| Formula | Case | Functional | Remark | Result |
|---|---|---|---|---|
| amorphous In-Ga-Zn oxide (In:Ga:Zn = 4:1:1) | O atom (bonded to 2 In and 1 Zn; to 3 In and 1 Zn without the defect; 1.43 Å from the defect) at interstitial H (charge -1; as a hydroxyl; nearest metals Zn at 2.5 Å, In at 2.5 Å, In at 2.7 Å, In at 2.8 Å and In at 3.0 Å) | HSE06 on r2SCAN geometries | such values missed their lab check; a learned potential made the glass; metals trap two of the electrons, and in HSE06 such forms are almost never as stable as charge +1; includes a lasting rearrangement of the glass | ¹⁷O NMR quadrupolar coupling parameter C_Q 4.06 MHz |
| amorphous In-Ga oxide (In:Ga = 1:2) | O atom (bonded to 3 Ga; 3.26 Å from the defect) at an O vacancy holding one H (charge +1; as H on metal; the missing O was bonded to 1 In and 2 Ga; nearest metals Ga at 1.7 Å, In at 2.2 Å, Ga at 2.4 Å, In at 3.2 Å and Ga at 3.6 Å) | r2SCAN | such values missed their lab check; a learned potential made the glass | ¹⁷O NMR quadrupolar coupling parameter C_Q 3.20 MHz; η_Q 0.78 |
| amorphous Ga-Zn oxide (Ga:Zn = 1:1) | O atom (bonded to 2 Ga and 2 Zn; to 1 Ga and 2 Zn without the defect; 2.74 Å from the defect) at interstitial H (charge -1; as a hydroxyl; nearest metals Ga at 2.4 Å, Zn at 2.5 Å, Zn at 2.5 Å, Ga at 2.8 Å and Ga at 3.0 Å) | LAK on r2SCAN geometries | such values missed their lab check; a learned potential made the glass; metals trap two of the electrons | ¹⁷O NMR quadrupolar coupling parameter C_Q -2.93 MHz |
| amorphous indium-gallium oxide (1:5 In:Ga) | O atom (bonded to 1 In and 2 Ga; 2.69 Å from the defect) at an O vacancy holding one H (charge +1; as H on metal; the missing O was bonded to 3 Ga; nearest metals Ga at 1.9 Å, Ga at 2.2 Å, Ga at 2.5 Å, Ga at 3.4 Å and Ga at 3.4 Å) | LAK on r2SCAN geometries | such values missed their lab check; a learned potential made the glass; includes a lasting rearrangement of the glass | ¹⁷O NMR quadrupolar coupling parameter C_Q 3.31 MHz |
| amorphous indium-zinc oxide (1:5 In:Zn) | O atom (bonded to 4 Zn; 3.65 Å from the defect) at an O vacancy (charge +2; the missing O was bonded to 4 Zn; nearest metals Zn at 1.7 Å, Zn at 2.4 Å, Zn at 2.7 Å, Zn at 2.9 Å and In at 3.1 Å) | r2SCAN | such values missed their lab check; a learned potential made the glass; includes a lasting rearrangement of the glass; the sign means little, as η is near 1 | ¹⁷O NMR quadrupolar coupling parameter C_Q 1.63 MHz; η_Q 0.91 |
| amorphous oxide with a metal composition of In:Ga:Zn = 3:1:2 | O atom (bonded to 1 Ga and 3 Zn; 2.65 Å from the defect) at an O vacancy (charge +2; the missing O was bonded to 1 In, 2 Ga and 1 Zn; nearest metals Zn at 2.2 Å, Ga at 2.3 Å, Ga at 2.4 Å, In at 2.5 Å and Zn at 3.4 Å) | HSE06 on r2SCAN geometries | such values missed their lab check; a learned potential made the glass | ¹⁷O NMR quadrupolar coupling parameter C_Q -3.83 MHz |
| amorphous gallium-zinc oxide (2:1 Ga:Zn) | O atom (bonded to 2 Ga and 1 Zn at 1.81 to 2.07 Å), non-defective cell, melt-quench realization 4 | r2SCAN | such values missed their lab check; a learned potential made the glass | ¹⁷O NMR quadrupolar coupling parameter C_Q 5.33 MHz; η_Q 0.85 |
| amorphous Ga2O3 | O atom (bonded to 3 Ga at 1.85 to 1.97 Å), defect-free, quenched sample 6 | r2SCAN | such values missed their lab check; a learned potential made the glass; the sign means little, as η is near 1 | ¹⁷O NMR quadrupolar coupling parameter C_Q 3.78 MHz; η_Q 0.99 |
| amorphous oxide with a metal composition of In:Ga:Zn = 3:1:1 | O atom (of a hydroxyl; neighbours Ga at 1.96 Å (which has 6 O), In at 2.14 Å (5 O); H at 0.981 Å; 0.98 Å from the defect) at an O vacancy holding two H (charge +2; as one H on metal and a hydroxyl; the missing O was bonded to 2 In and 1 Ga; nearest metals Ga at 1.7 Å, In at 2.3 Å, In at 2.9 Å, In at 3.3 Å and Zn at 3.4 Å) | HSE06 on r2SCAN geometries | such values missed their lab check; a learned potential made the glass; includes a lasting rearrangement of the glass | ¹⁷O NMR quadrupolar coupling parameter C_Q 6.65 MHz; η_Q 0.64 |
| amorphous In-Zn oxide (In:Zn = 5:1) | O atom (bonded to 2 In and 2 Zn; 2.91 Å from the defect) at an O vacancy holding two H (charge +2; as one H on metal and a hydroxyl; the missing O was bonded to 3 In; nearest metals In at 2.0 Å, In at 2.1 Å, In at 2.3 Å, Zn at 3.4 Å and In at 3.6 Å) | LAK on r2SCAN geometries | such values missed their lab check; a learned potential made the glass | ¹⁷O NMR quadrupolar coupling parameter C_Q 2.51 MHz |
| amorphous oxide with a metal composition of In:Ga:Zn = 1:1:4 | O atom (bonded to 2 In, 1 Ga and 1 Zn; 3.40 Å from the defect) at interstitial H (charge +1; as a hydroxyl; nearest metals Zn at 2.4 Å, In at 2.5 Å, Zn at 2.5 Å, In at 2.6 Å and Zn at 2.7 Å) | LAK on r2SCAN geometries | such values missed their lab check; a learned potential made the glass; includes a lasting rearrangement of the glass; the sign means little, as η is near 1 | ¹⁷O NMR quadrupolar coupling parameter C_Q -1.38 MHz |
| amorphous indium-gallium oxide (3:1 In:Ga) | O atom (bonded to 4 In at 2.06 to 2.27 Å), non-defective cell, melt-quench realization 5 | HSE06 on r2SCAN geometries | such values missed their lab check; a learned potential made the glass | ¹⁷O NMR quadrupolar coupling parameter C_Q -1.76 MHz |
| amorphous oxide with a metal composition of In:Ga:Zn = 1:2:1 | O atom (bonded to 1 In and 2 Ga; 2.61 Å from the defect) at an O vacancy with one H 3.9 Å away (charge -1; as H on metal; the missing O was bonded to 1 In, 2 Ga and 1 Zn; the metals nearest to the vacant site are Ga at 1.8 Å, In at 2.0 Å, In at 2.2 Å, Zn at 2.5 Å and In at 3.2 Å) | r2SCAN | such values missed their lab check; a learned potential made the glass; the structure isn't a minimum in HSE06; metals trap two of the electrons, and in HSE06 such forms are almost never as stable as charge +1 | ¹⁷O NMR quadrupolar coupling parameter C_Q 6.27 MHz; η_Q 0.13 |
| amorphous oxide with a metal composition of In:Ga:Zn = 2:1:3 | O atom (bonded to 3 In and 1 Ga at 1.88 to 2.37 Å), non-defective cell, melt-quench realization 4 | HSE06 on r2SCAN geometries | such values missed their lab check; a learned potential made the glass; the sign means little, as η is near 1 | ¹⁷O NMR quadrupolar coupling parameter C_Q 2.17 MHz |
| amorphous Ga-Zn oxide (Ga:Zn = 1:5) | O atom (bonded to 1 Ga and 3 Zn; 2.75 Å from the defect) at an O vacancy holding one H (charge -1; as H on metal; the missing O was bonded to 1 Ga and 3 Zn; nearest metals Ga at 1.7 Å, Zn at 1.8 Å, Zn at 2.3 Å, Zn at 2.6 Å and Zn at 3.1 Å) | r2SCAN | such values missed their lab check; a learned potential made the glass; it may ionize in a larger cell; metals trap two of the electrons, and in HSE06 such forms are almost never as stable as charge +1 | ¹⁷O NMR quadrupolar coupling parameter C_Q 3.15 MHz; η_Q 0.20 |
| amorphous-phase In2O3 | O atom (bonded to 3 In; 2.92 Å from the defect) at an O vacancy (charge 0; the missing O was bonded to 4 In; nearest metals In at 1.7 Å, In at 2.0 Å, In at 2.3 Å, In at 2.7 Å and In at 3.4 Å) | LAK on r2SCAN geometries | such values missed their lab check; a learned potential made the glass | ¹⁷O NMR quadrupolar coupling parameter C_Q 4.31 MHz |
| low-density a-InGaZnO4 model with ρ = 4.75 g·cm⁻³ | O atom (neighbours Ga at 1.87 Å (which has 4 O), In at 2.07 Å (5 O), In at 2.24 Å (6 O); 1.81 Å from the defect) at an O vacancy (charge +2; the missing O was bonded to 2 In and 1 Ga; nearest metals Ga at 2.1 Å, In at 2.3 Å, In at 3.2 Å, In at 3.2 Å and Zn at 4.0 Å) | LAK on r2SCAN geometries | such values missed their lab check; a learned potential made the glass; includes a lasting rearrangement of the glass | ¹⁷O NMR quadrupolar coupling parameter C_Q 5.52 MHz; η_Q 0.30 |
| amorphous gallium-zinc oxide (1:2 Ga:Zn) | O atom (bonded to 1 Ga and 3 Zn; 3.25 Å from the defect) at interstitial H (charge +1; as a hydroxyl; nearest metals Zn at 2.3 Å, Zn at 2.5 Å, Ga at 2.6 Å, Zn at 2.8 Å and Ga at 2.9 Å) | r2SCAN | such values missed their lab check; a learned potential made the glass; includes a lasting rearrangement of the glass | ¹⁷O NMR quadrupolar coupling parameter C_Q 2.55 MHz; η_Q 0.32 |
| amorphous indium-zinc oxide (2:1 In:Zn) | O atom (bonded to 2 In and 1 Zn; 2.88 Å from the defect) at interstitial H (charge -1; as a hydroxyl; nearest metals In at 2.4 Å, In at 2.6 Å, Zn at 2.7 Å, Zn at 2.7 Å and In at 2.8 Å) | r2SCAN | such values missed their lab check; a learned potential made the glass; it may ionize in a larger cell; metals trap two of the electrons, and in HSE06 such forms are almost never as stable as charge +1 | ¹⁷O NMR quadrupolar coupling parameter C_Q 3.57 MHz; η_Q 0.11 |
| amorphous oxide with a metal composition of In:Ga:Zn = 1:3:6 | O atom (bonded to 1 Ga and 2 Zn at 1.82 to 1.97 Å), non-defective cell, melt-quench realization 8 | HSE06 on r2SCAN geometries | such values missed their lab check; a learned potential made the glass | ¹⁷O NMR quadrupolar coupling parameter C_Q 5.35 MHz |
| amorphous indium-zinc oxide (1:2 In:Zn) | O atom (of a hydroxyl; neighbours Zn at 1.89 Å (which has 4 O), Zn at 1.94 Å (4 O), Zn at 2.05 Å (4 O); H at 1.060 Å; 1.06 Å from the defect) at interstitial H (charge +1; as a hydroxyl; nearest metals Zn at 2.4 Å, Zn at 2.4 Å, Zn at 2.5 Å, Zn at 2.6 Å and In at 2.6 Å) | LAK on r2SCAN geometries | such values missed their lab check; a learned potential made the glass | ¹⁷O NMR quadrupolar coupling parameter C_Q -2.73 MHz; η_Q 0.20 |
| amorphous oxide with a metal composition of In:Ga:Zn = 1:1:2 | O atom (bonded to 1 Ga and 2 Zn; to 1 In, 1 Ga and 2 Zn without the defect; 3.10 Å from the defect) at two interstitial H from a split H2 (charge 0; as one H on metal and a hydroxyl; the metals nearest to either H are Zn at 1.6 Å, Zn at 2.5 Å, In at 2.6 Å, In at 2.6 Å and In at 2.8 Å) | HSE06 on r2SCAN geometries | such values missed their lab check; a learned potential made the glass | ¹⁷O NMR quadrupolar coupling parameter C_Q 2.69 MHz |
| amorphous gallium-zinc oxide (5:1 Ga:Zn) | O atom (bonded to 3 Ga and 1 Zn; 3.99 Å from the defect) at an O vacancy holding one H (charge +1; as H on metal; the missing O was bonded to 3 Ga; nearest metals Ga at 1.7 Å, Ga at 2.7 Å, Ga at 2.8 Å, Ga at 3.1 Å and Ga at 3.4 Å) | HSE06 on r2SCAN geometries | such values missed their lab check; a learned potential made the glass | ¹⁷O NMR quadrupolar coupling parameter C_Q -2.74 MHz |
| amorphous In-Ga oxide (In:Ga = 2:1) | O atom (bonded to 3 In and 1 Ga; 3.73 Å from the defect) at an O vacancy holding one H (charge +1; as H on metal; the missing O was bonded to 2 In and 1 Ga; nearest metals Ga at 1.9 Å, In at 2.1 Å, In at 2.4 Å, Ga at 3.0 Å and In at 3.1 Å) | r2SCAN | such values missed their lab check; a learned potential made the glass | ¹⁷O NMR quadrupolar coupling parameter C_Q 1.93 MHz; η_Q 0.38 |